First-principles data

When tetragonal TlInSe2 in I4/mcm is calculated with DFT-r2SCAN, the heat of formation is -0.67 eV per atom.
We ran DFT-PBEsol on B1 calcium sulphide ((001) biaxial strain, ε = +1.6%) and found that its isotropic shear modulus μ (Hill approximation) is 39.61 GPa, its E$_{Hill}$ is 95.86 GPa, its E$_{strain}$ is 5.130 meV atom⁻¹, its average in-plane stress (tensile positive) is 2.223 GPa and its isotropic Poisson ratio (VRH) is 0.210.